DFT-r2SCAN predicts that Zn on Ru's site in RuSi (Pm-3m) (remark: not checked against measurements) has a solution energy of Zn relative to bulk Zn and bulk Ru of 3.45 eV.
rev-vdW-DF2 predicts that a single substitutional S impurity in the surface plane of Mo(111) has a Δz of S from the topmost clean-surface atoms (positive outward) of 0.04 Å, a Δr(S) relative to the lattice site of 0.04 Å, a distance from the sulfur atom to its nearest molybdenum neighbor of 2.49 Å, a Bader charge on S of -0.89 e and a maximal displacement magnitude among host atoms of 0.08 Å.